Computed values

Formula  Space group  Method  Result
Cd1 Cu1 Sm1  P-62m  r2SCAN  plasma frequency ω<sub>p</sub> 4.01 eV; root-mean-square Fermi velocity 4.33 ×10⁵ m/s; resistivity–mean free path product (ρλ) 14.4 ×10⁻¹⁶ Ω m²; lowest free-carrier plasma energy 3.50 eV; plasma frequency along the direction where it is highest 4.88 eV; figure of merit ρλ along the optimal transport axis 8.96 ×10⁻¹⁶ Ω m²
Br2 Se1  Fd-3m  r²SCAN+rVV10  plasma frequency ω<sub>p</sub> 0.61 eV; root-mean-square Fermi velocity 2.75 ×10⁵ m/s; resistivity–mean free path product (ρλ) 544 ×10⁻¹⁶ Ω m²
Co1 La2 Mg1 Sn1  P4/mmm  r2SCAN  plasma frequency ω<sub>p</sub> 3.25 eV; root-mean-square Fermi velocity 5.05 ×10⁵ m/s; resistivity–mean free path product (ρλ) 25.0 ×10⁻¹⁶ Ω m²; lowest free-carrier plasma energy 2.57 eV; plasma frequency along the direction where it is highest 3.54 eV; figure of merit ρλ along the optimal transport axis 20.6 ×10⁻¹⁶ Ω m²
Ag1 In2 S4  Fd-3m  r2SCAN  plasma frequency ω<sub>p</sub> 2.00 eV; root-mean-square Fermi velocity 1.89 ×10⁵ m/s; resistivity–mean free path product (ρλ) 25.4 ×10⁻¹⁶ Ω m²
Ag1 Mg3 Pt2  P4/mmm  r2SCAN  plasma frequency ω<sub>p</sub> 6.63 eV; root-mean-square Fermi velocity 10.4 ×10⁵ m/s; resistivity–mean free path product (ρλ) 12.3 ×10⁻¹⁶ Ω m²; lowest free-carrier plasma energy 6.20 eV; plasma frequency along the direction where it is highest 7.42 eV; figure of merit ρλ along the optimal transport axis 10.5 ×10⁻¹⁶ Ω m²
In1 Mg3 Ni4  P4/mmm  r2SCAN  plasma frequency ω<sub>p</sub> 5.58 eV; root-mean-square Fermi velocity 5.68 ×10⁵ m/s; resistivity–mean free path product (ρλ) 11.1 ×10⁻¹⁶ Ω m²; lowest free-carrier plasma energy 5.37 eV; plasma frequency along the direction where it is highest 5.68 eV; figure of merit ρλ along the optimal transport axis 10.9 ×10⁻¹⁶ Ω m²
Ir2 Rh1 Si2  P-3m1  r2SCAN  plasma frequency ω<sub>p</sub> 6.21 eV; root-mean-square Fermi velocity 10.2 ×10⁵ m/s; resistivity–mean free path product (ρλ) 13.4 ×10⁻¹⁶ Ω m²; lowest free-carrier plasma energy 5.50 eV; plasma frequency along the direction where it is highest 6.53 eV; figure of merit ρλ along the optimal transport axis 12.0 ×10⁻¹⁶ Ω m²
Ni6 Se2 Sn1  I4mm  r2SCAN  plasma frequency ω<sub>p</sub> 2.34 eV; root-mean-square Fermi velocity 2.43 ×10⁵ m/s; resistivity–mean free path product (ρλ) 24.1 ×10⁻¹⁶ Ω m²; lowest free-carrier plasma energy 1.19 eV; plasma frequency along the direction where it is highest 2.74 eV; figure of merit ρλ along the optimal transport axis 17.8 ×10⁻¹⁶ Ω m²